First-principles data

Compound, Case, Theory, Remark, Result
O(2×2)/Ru(0001) surface with hcp-site O at 1/4 ML coverage, "C atom (bonded to 3 H and C; one of 2 alike) of intact adsorbed HNEt2, coverage 0.99 per nm²", RPBE ΔSCF on r2SCAN+rVV10 geometries, "its lab check passed, but had no case like this; the hole is probably overscreened in this small cell", BE(C 1s) relative to the Fermi edge with single-line experimental calibration 284.69 eV
pristine TiN(100), "C atom (in C2H6N; bonded to 3 H and N; C-N 1.45 Å) of the adsorbed product of the step Hf(NMe2)3* → Hf(NMe2)2* + NMe2* (earlier: Hf(NMe2)4 dissociates at its bond to NMe2), coverage 0.86 per nm²", PBEsol ΔSCF on r2SCAN+rVV10 geometries, "its lab check passed, but had no case like this; the program warned about the relaxation's electronic state; the product may have lower forms; the hole is probably overscreened in this small cell", BE(C 1s) relative to the Fermi edge with single-line experimental calibration 285.22 eV
F-terminated monoclinic HfO2(001) (7.6 bridging F/nm²), "C atom (bonded to 3 H and N; one of 6 alike) of intact adsorbed HfCp(NMe2)3, coverage 0.95 per nm²", PBEsol ΔSCF on r2SCAN+rVV10 geometries, "its lab check passed, but had no case like this; one of several forms of this termination; the surface is metastable, as it has a lower form", binding energy E_b of the carbon 1s level with respect to the vacuum level of the surface without adsorbates (calibrated to one measured line) 290.67 eV
hydroxyl-terminated beta-Ga2O3 (010) surface carrying 5.8 OH/nm² at terminal sites and 5.8 OH/nm² at bridging sites, "C atom (in C9H21O3Ti; bonded to 3 H and C; one of 6 alike) of the adsorbed product of the step O-H* + Ti(OiPr)4 → O-Ti(OiPr)3* + iPrOH, coverage 0.73 per nm²", PBEsol ΔSCF on r2SCAN+rVV10 geometries, "its lab check passed, but had no case like this; the product may have lower forms", binding energy E_b of the carbon 1s level with respect to the vacuum level of the surface without adsorbates (calibrated to one measured line) 289.79 eV
"bare cubic TaN(100), distorted", "C atom (bonded to 2 H and 2 C; 3.0 Å above the adsorbate-free surface's top heavy atom) of intact adsorbed BuSH, coverage 0.65 per nm²", r2SCAN ΔSCF on r2SCAN+rVV10 geometries, "its lab check passed, but had no case like this; the thin slab distorts; the surface is metastable, as it has a lower form; the slab is probably too thin, so it may be 0.4 eV off; the hole is probably overscreened in this small cell", BE(C 1s) relative to the Fermi edge with single-line experimental calibration 286.18 eV
amorphous SiO2 with 4.1 OH groups/nm², "C atom (in C2H8NSi; bonded to 3 H and C) of the adsorbed product of the step O-SiH2(NEt2)* → O-SiH2(NHEt)* + CH2=CH2 (earlier: SiH2(NEt2)2 binds at O-H and loses NEt2 as HNEt2), coverage 0.69 per nm²", HSE06 ΔSCF on r2SCAN+rVV10 geometries, "its lab check passed, but had no case like this; one small patch, and a learned potential made the glass; the surface is metastable, as it has a lower form; the product may have lower forms", binding energy E_b of the carbon 1s level with respect to the vacuum level of the surface without adsorbates (calibrated to one measured line) 290.16 eV
clean W(110) surface, "C atom (in C2H6In; bonded to 3 H and In; one of 2 alike) of the adsorbed product of the step InMe3 → InMe2* + Me*, coverage 0.88 per nm²", RPBE ΔSCF on r2SCAN+rVV10 geometries, "its lab check passed, but had no case like this; the product may have lower forms", BE(C 1s) relative to the Fermi edge with single-line experimental calibration 283.04 eV
"hydroxylated hexagonal La2O3(0001), with 10.0 OH per nm²", "C atom (in C6H18N3Ta; bonded to 3 H and N; one of 6 alike) of the adsorbed product of the step O-H* + O-Ta(NMe2)4* → (O)2Ta(NMe2)3* + HNMe2 (earlier: Ta(NMe2)5 binds at O-H and loses NMe2 as HNMe2), coverage 0.83 per nm²", r2SCAN ΔSCF on r2SCAN+rVV10 geometries, "its lab check passed, but had no case like this; one of several forms of this termination; the surface is metastable, as it has a lower form; the product may have lower forms; a little less sure, as it converged slowly", binding energy E_b of the carbon 1s level with respect to the vacuum level of the surface without adsorbates (calibrated to one measured line) 289.08 eV
chlorinated α-Al2O3(0001) surface holding 5.1 bridging OH and 5.1 terminal Cl per nm², "C atom (in C4H10AlO; bonded to 3 H and C; 1.4 Å above the adsorbate-free surface's top heavy atom) of the adsorbed product of the step O-H* + AlMe2(OiPr) → O-AlMe(OiPr)* + CH4, coverage 0.73 per nm²", PBEsol ΔSCF on r2SCAN+rVV10 geometries, "its lab check passed, but had no case like this; the product may have lower forms", binding energy E_b of the carbon 1s level with respect to the vacuum level of the surface without adsorbates (calibrated to one measured line) 290.74 eV
clean Cu(111) surface, "C atom (bonded to 3 H and O; C-O 1.42 Å; one of 2 alike) of intact adsorbed Al(OMe)3, coverage 1.14 per nm²", RPBE ΔSCF on r2SCAN+rVV10 geometries, "its lab check passed, but had no case like this", BE(C 1s) relative to the Fermi edge with single-line experimental calibration 285.75 eV
bare (100)-oriented germanium surface with asymmetric dimers in a primitive (2×2) pattern, "C atom (bonded to 2 H and 2 C; one of 2 alike) of intact adsorbed Ru(EtCp)2, coverage 0.78 per nm²", PBEsol ΔSCF on r2SCAN+rVV10 geometries, "its lab check passed, but had no case like this; partly dissociated, with a bond stretched by over 18%", binding energy E_b of the carbon 1s level with respect to the vacuum level of the surface without adsorbates (calibrated to one measured line) 290.03 eV
clean Pt(111) surface, "C atom (in CO; bonded to O, and to 2 Pt of the surface) of the adsorbed product of the step CoCp(CO)2 → Co(C5H5)(CO)* + CO*, coverage 0.94 per nm²", r2SCAN ΔSCF on r2SCAN+rVV10 geometries, "its lab check passed, but had no case like this; not fully relaxed in its magnetic state; the product may have lower forms", BE(C 1s) relative to the Fermi edge with single-line experimental calibration 286.07 eV
"bare Si0.5Ge0.5(100), with buckled dimers (p(2×2))", "C atom (in C8H13Pt; bonded to H and 2 C; C-C 1.37 to 1.42 Å) of reacted Pt(MeCp)Me3 (split into C8H13Pt (on Ge and Si) and CH3 (on Si)), coverage 0.82 per nm²", r2SCAN ΔSCF on r2SCAN+rVV10 geometries, "its lab check passed, but had no case like this; one random arrangement of the alloy; other products may be lower; less sure, as electrons probably drifted into a level that the hole pulls down", binding energy E_b of the carbon 1s level with respect to the vacuum level of the surface without adsorbates (calibrated to one measured line) 289.36 eV
"diamond(100)-2×1, clean, symmetric-dimer model", "surface C atom (bonded to H and 3 C; 0.1 Å above the adsorbate-free surface's top heavy atom) beside reacted acetic acid (split into C2H3O2 (on C) and H (on C)), coverage 0.99 per nm²", HSE06 ΔSCF on r2SCAN+rVV10 geometries, other products may be lower, binding energy E_b of the carbon 1s level with respect to the vacuum level of the surface without adsorbates (calibrated to one measured line) 290.31 eV; C 1s binding energy shift relative to the substrate peak -0.69 eV
pristine MgO(100), "C atom (bonded to 2 H, O and C; one of 4 alike) of intact adsorbed Si(OEt)4, coverage 0.71 per nm²", HSE06 ΔSCF on r2SCAN+rVV10 geometries, "its lab check passed, but had no case like this", binding energy E_b of the carbon 1s level with respect to the vacuum level of the surface without adsorbates (calibrated to one measured line) 291.00 eV
hydroxylated monoclinic ZrO2(-111) surface (4.5 bridging OH/nm²), "C atom (bonded to 2 H, O and C) of intact adsorbed BuOH, coverage 0.75 per nm²", PBEsol ΔSCF on r2SCAN+rVV10 geometries, "its lab check passed, but had no case like this; a bond of the surface opens", binding energy E_b of the carbon 1s level with respect to the vacuum level of the surface without adsorbates (calibrated to one measured line) 291.05 eV